Calculated properties

r2SCAN meta-GGA predicts that orthorhombic CaAu (Cmcm) (remark: another defect is cheaper) has a minimum site-exchange energy of two unlike atoms of 2.71 eV.
HSE06 hybrid DFT predicts that tetragonal GaGeSbO6 (P42nm) has a magnetization M of 0.00 μ_B/atom.
r2SCAN+rVV10 gives monoclinic Tl2BiSbTe4 (P2/m) a volumetric mass density of 7.63 g/cm³, a signed distance to the hull of all other phases (positive above) of 2 meV per atom and an E_coh of 2.80 eV atom⁻¹.
r2SCAN with the RPA's correction gives tetragonal Pd3Zn (I4/mmm) an average E_f of a set of vacancies after RPA correction of 1.27 eV.
r2SCAN meta-GGA gives rhombohedral Sc4Ru3Ga (R-3m) a magnetization M of 0.00 μ_B/atom.
r2SCAN meta-GGA gives tetragonal ZnGa2SnN4 (I-42m) a bulk modulus B of 173 GPa.
the study of a defect (r2SCAN+rVV10, against HSE06's band edges) predicts that aluminum in an interstitial position in monoclinic SnSe5 (C2/m) has a ΔHf of the defect at EF = E_VBM + Eg/2 in its most favorable growth limit of -0.14 eV and an interstitial formation energy at mid-gap (elemental reference) of -2.61 eV.
r2SCAN+rVV10 gives tetragonal NaSrHg (P4/nmm) a formation energy per atom of -0.28 eV atom⁻¹.